We ran DFT-PBE on Sr3Hf2SnO9 (space group P4/mmm, tetragonal) and found that its formation energy is -2.98 eV/atom.
When InGaAlN3 (space group Cm, monoclinic) is calculated with WC (remark: doubtful: it includes the strain energy of another functional's geometry), the formation energy is -0.78 eV/atom.
We ran PET-MAD-S 1.6 (machine-learned potential) on SnSi7C4 (space group P3m1) (remark: doubtful: it includes the strain energy of another functional's geometry) and found that its formation energy is 0.15 eV/atom.
When ordered Cd0.5Zn0.5O (space group P4/mmm, tetragonal) is calculated with PBE+D3(BJ), the formation energy is -0.97 eV/atom.
When V6PtPd (space group P4/mmm, tetragonal) is calculated with DFT-r2SCAN, the formation energy is -0.19 eV/atom.
When CoCu2Au3In6 (space group P2/m, monoclinic) is calculated with PET-OMat-S (machine-learned potential), the formation energy is -0.05 eV/atom.
When Li2ScAsS4 (space group C2/m, monoclinic) is calculated with DFT-r2SCAN, the formation energy is -1.34 eV/atom.
We ran PET-OMat-S (machine-learned potential) on InGa4AlAs6 (space group Cm, monoclinic) and found that its formation energy is -0.32 eV/atom.
When SrAg2Si2 (space group I4/mmm) is calculated with PBE+D3(BJ) (remark: doubtful: it includes the strain energy of another functional's geometry), the formation energy is -0.32 eV/atom.
When HfTi2ZrO8 (space group Pmmm, orthorhombic) is calculated with DFT-PBEsol, the formation energy is -3.26 eV/atom.
We ran DFT-PBEsol on ScTaP2 (space group P-3m1) and found that its formation energy is -1.13 eV/atom.
When In3ScN4 (space group Pm) is calculated with DFT-PBE (remark: doubtful: it includes the strain energy of another functional's geometry), the formation energy is -0.30 eV/atom.
When SnAlAsSe (space group P4/mmm, tetragonal) is calculated with PET-OMat-S (machine-learned potential), the formation energy is -0.21 eV/atom.
When NbSbBr (space group P-6m2) is calculated with DFT-PBE (remark: doubtful: it includes the strain energy of another functional's geometry), the formation energy is -0.30 eV/atom.
When K2LaLuTe4 (space group C2/m) is calculated with MACE-MPA-0+D3(BJ) (machine-learned potential), the formation energy is -1.41 eV/atom.
When ordered Sn0.125Si0.875C (space group R3m, rhombohedral) is calculated with LAK (remark: doubtful: it includes the strain energy of another functional's geometry), the formation energy is -0.07 eV/atom.
We ran PET-OMAD-S (machine-learned potential) on InB4P5 (space group Cm, monoclinic) and found that its formation energy is -0.19 eV/atom.
When LiNbO3 (space group P4mm, tetragonal) is calculated with MACE-MPA-0 (machine-learned potential), the formation energy is -2.59 eV/atom. Experimentally, LiNbO3 (hexagonal, R3c) has a formation enthalpy of -1365.2 kJ/mol (298 K).
When Y2GeSiO7 (space group Cm) is calculated with WC (remark: doubtful: it includes the strain energy of another functional's geometry), the formation energy is -2.97 eV/atom.
When AuIn3 (space group P4_2/mnm, tetragonal) is calculated with DFT-PBE (remark: doubtful: it includes the strain energy of another functional's geometry), the formation energy is 0.01 eV/atom.
When TiWNb3Ru5 (space group Pm, monoclinic) is calculated with SevenNet-l3i5 (machine-learned potential), the formation energy is -0.27 eV/atom.
We ran DFT-PBEsol on Sn3N4 (space group P31c, trigonal) and found that its formation energy is 0.23 eV/atom.
We ran PET-MAD-S 1.6 (machine-learned potential) on NbW3 (space group Ama2, orthorhombic) and found that its formation energy is 0.07 eV/atom.
We ran TPSS on ScInAl2N4 (space group Aem2, orthorhombic) (remark: doubtful: it includes the strain energy of another functional's geometry) and found that its formation energy is -1.08 eV/atom.
When HfTaTiO6 (space group Imm2, orthorhombic) is calculated with r2SCAN+rVV10 (remark: doubtful: it includes the strain energy of another functional's geometry), the formation energy is -3.32 eV/atom.
When ordered GaAs0.5Sb0.5 (space group Pmn2_1, orthorhombic) is calculated with DFT-PBEsol, the formation energy is -0.20 eV/atom.
When ordered Hf0.75Zr0.25N (space group Pm-3m, cubic) is calculated with PET-OMAD-S (machine-learned potential), the formation energy is -1.95 eV/atom.
We ran LAK on LiMnNbO4 (space group P4_322, tetragonal) (remark: doubtful: it includes the strain energy of another functional's geometry) and found that its formation energy is -2.58 eV/atom.
When CuSn3O4 (space group Fmm2, orthorhombic) is calculated with r2SCAN+rVV10 (remark: doubtful: it includes the strain energy of another functional's geometry), the formation energy is -1.22 eV/atom.
We ran DFT-PBEsol on ZnAl (space group Pm-3m) and found that its formation energy is 0.13 eV/atom.
When WGeSi (space group Cm, monoclinic) is calculated with DFT (LDA), the formation energy is -0.22 eV/atom.
When Nb3Mo3Co7 (space group R3m, rhombohedral) is calculated with DFT (LDA), the formation energy is -0.20 eV/atom.